formula; space group; case; functional; result; experiment
MoNiCuAl; Pmmm; -; DFT (PBEsol); "a 3.657 Å; lattice parameter b 3.697 Å; c-axis length 3.798 Å"; -
Mg2CdZn3S6 (magnesium cadmium zinc sulfide); P3m1; -; DFT-LDA; "a 3.863 Å; c-axis length 19.11 Å"; -
GaAl2P3 (gallium aluminum phosphide); I-4m2; -; DFT (PBEsol); "a 3.864 Å; c-axis length 16.36 Å; theoretical density 2.946 g/cm3; ⟨d_NN⟩ 2.364 Å; min. internuclear distance 2.362 Å"; -
HfZrCN; P4/mmm; -; DFT (PBE); "a 3.270 Å; c-axis length 4.618 Å; theoretical density 9.944 g/cm3; ⟨d_NN⟩ 2.309 Å; min. internuclear distance 2.309 Å"; -
zinc-blende AlP; F-43m; -; DFT (PBE); a 5.513 Å; a = 5.46 Å (cubic)
LaAu2Si2 (lanthanum gold silicide); I4/mmm; indium at the silicon position, -1% biaxial strain in the (001) plane, 1/10 doping; DFT (PBEsol); "a 4.275 Å; c-axis length 10.46 Å; average distance from the dopant site to its 5 nearest neighbors 2.690 Å; change in cell volume per atom 1.530 %"; -
Sb2S2BrI; -; sheet; DFT (PBEsol); "a 3.984 Å; lattice parameter b 9.937 Å; thickness d from the bottommost to the topmost atom 6.834 Å"; -
ScCdInO4; R3m; Pb substituting for In, 1 in 4; DFT-LDA; "a 3.440 Å; c-axis length 27.57 Å; average distance from the dopant site to its 6 nearest neighbors 2.317 Å; change in cell volume per atom 1.950 %"; -
Ga2TeS; -; sheet; r2SCAN meta-GGA; "a 3.851 Å; ⟨d_NN⟩ 2.470 Å; thickness d from the bottommost to the topmost atom 4.746 Å; Te–neighbour distance averaged over the 3 closest atoms 2.607 Å"; -
Zn2PI; R3m; -; DFT (PBEsol); "a 4.030 Å; c-axis length 21.43 Å; theoretical density 4.772 g/cm3; ⟨d_NN⟩ 2.393 Å; min. internuclear distance 2.248 Å"; -
MgZnGe2O6; R3; Ga substituting for Ge (site 1 of 2), 1 in 8; DFT (PBEsol); "a 4.984 Å; c-axis length 13.79 Å; average distance from the dopant site to its 6 nearest neighbors 1.982 Å; change in cell volume per atom 0.264 %"; -
VSn2SSe5; -; sheet; DFT (PBE); "a 6.539 Å; lattice parameter b 11.39 Å; ⟨d_NN⟩ 2.519 Å; thickness d from the bottommost to the topmost atom 3.040 Å; V–neighbour distance averaged over the 6 closest atoms 2.507 Å"; -